First-principles data

We ran r2SCAN on Mg5RhPt6 in Immm, No. 71 (remark: metallic, and in good metals electrons carry most of the heat) and found that its Pugh's ratio B/G is 2.25, its longitudinal acoustic velocity is 4.44 km/s, its shear sound velocity is 2.35 km/s, its mean sound speed is 2.62 km/s, its Debye temperature (ΘD) is 315 K and its minimum phonon thermal conductivity is 0.83 W m⁻¹ K⁻¹.

When the 193Ir Mössbauer spectrum of Cr2Ni6Ir in Fmmm is calculated with r2SCAN, the iridium isomer shift referenced to metallic iridium is 1.49 mm/s.

When K3EuF7 in Cm is calculated with r2SCAN, the net magnetic moment μ is 0.45 μB per atom.

We ran r2SCAN on CaYCuS3 in Cmcm, No. 63 (remark: elastically unstable) and found that its single-crystal elastic constant C11 is 154 GPa, its single-crystal elastic constant C12 is 38.5 GPa, its single-crystal elastic constant C13 is 26.7 GPa, its single-crystal elastic constant C22 is 97.4 GPa, its single-crystal elastic constant C23 is 35.6 GPa and its single-crystal elastic constant C33 is 110 GPa.

When K2PbF6 in P-3m1 is calculated with r2SCAN, the principal component of the electric field gradient at the potassium site is -1.16 ×10²¹ V/m², the EFG asymmetry (K) is 0.00, the K quadrupolar coupling magnitude is 1.69 MHz, the highest ν_NQR(K) is 0.844 MHz, the principal component of the electric field gradient at the lead site is 11.9 ×10²¹ V/m² and the EFG asymmetry (Pb) is 0.00.

When MgPtZn in P-6m2 is calculated with r2SCAN, the unscreened plasma energy of the conduction electrons is 7.31 eV, the minimum unscreened plasma energy over polarizations is 5.10 eV, the first (lowest) plasmon energy is 13.92 eV, the Q_LSP (−ε′/ε″) at 633 nm is 0.22, the solar energy absorption of an opaque layer is 32 % and the T_vis of a 10 nm film is 22 %.

We ran r2SCAN on Mg5InAl in P4/mmm, No. 123 and found that its unscreened plasma energy of the conduction electrons is 6.24 eV, its minimum unscreened plasma energy over polarizations is 6.07 eV, its first (lowest) plasmon energy is 11.41 eV, its Q_LSP (−ε′/ε″) at 633 nm is 1.1, its solar energy absorption of an opaque layer is 21 % and its T_vis of a 10 nm film is 16 %.

When LaAg(SeO4)2 in P-3m1, No. 164 is calculated with r2SCAN shifted to the HSE06 gap, the long-wavelength limit of the optical refractive index n∞ is 1.73, the high-frequency dielectric constant is 2.98, the refractive index n (λ = 589 nm) is 1.75, the long-wavelength birefringence is 0.054, the birefringence at a wavelength of 589 nm is 0.055 and the Abbe number Vd is 46.